Calculated properties

Task: estimate the r²SCAN result for the titanium niobium antimonide TiNb2Sb (space group Ama2).
Answer: resistivity times mean free path along worst axis 13.8 ×10⁻¹⁶ Ω m²

Q: What does r²SCAN give for Rh4Cu15Au (space group P4/mmm)?
A: The resistivity times mean free path along worst axis is 13.2 ×10⁻¹⁶ Ω m².

Task: estimate the r²SCAN result for ScMg5Au6 (space group Immm).
Answer: resistivity times mean free path along worst axis 14.5 ×10⁻¹⁶ Ω m²

Task: estimate the r²SCAN result for BaAu10In2 (space group Fmmm).
Answer: resistivity times mean free path along worst axis 28.2 ×10⁻¹⁶ Ω m²

Q: What does r²SCAN give for TaNi4Al5 intermetallic (space group P4/mmm)?
A: The resistivity times mean free path along worst axis is 19.8 ×10⁻¹⁶ Ω m².

Q: What does r2SCAN+U give for the nickel platinum oxide Ni3PtO6 (space group P2_1/c)?
A: The resistivity times mean free path along worst axis is 64.0 ×10⁻¹⁶ Ω m² and the spin polarisation of current is 100 %.

Q: What does r²SCAN give for BaZnGa3 intermetallic (space group I4mm)?
A: The resistivity times mean free path along worst axis is 22.3 ×10⁻¹⁶ Ω m².

Q: What does r²SCAN give for the calcium rhodium silicide CaRhSi (space group P2_1/c)?
A: The resistivity times mean free path along worst axis is 58.4 ×10⁻¹⁶ Ω m².

Task: estimate the r2SCAN+rVV10 result for La8Ge3Sb3 (space group C2).
Answer: resistivity times mean free path along worst axis 55.3 ×10⁻¹⁶ Ω m² and spin polarisation of current 31 %

Q: What does r²SCAN give for ScIr5P (space group P4/mmm)?
A: The resistivity times mean free path along worst axis is 10.1 ×10⁻¹⁶ Ω m².

Task: estimate the r²SCAN result for Zr4PtAu (space group P4/mcc).
Answer: resistivity times mean free path along worst axis 26.2 ×10⁻¹⁶ Ω m²

Task: estimate the r²SCAN result for CaCu2In intermetallic (space group Pmma).
Answer: resistivity times mean free path along worst axis 17.2 ×10⁻¹⁶ Ω m²

Task: estimate the r²SCAN result for the lanthanum nickel platinum phosphide La2NiPt3P4 (space group P-4m2).
Answer: resistivity times mean free path along worst axis 48.5 ×10⁻¹⁶ Ω m²

Task: estimate the r²SCAN result for Sr2Pd6BiSb (space group C2/m).
Answer: resistivity times mean free path along worst axis 26.8 ×10⁻¹⁶ Ω m²

Task: estimate the r²SCAN result for the scandium selenide Sc6Se5 (space group C2/m).
Answer: resistivity times mean free path along worst axis 29.2 ×10⁻¹⁶ Ω m²

Q: What does r²SCAN give for MnRhCu2 (space group P4/mmm)?
A: The resistivity times mean free path along worst axis is 18.1 ×10⁻¹⁶ Ω m².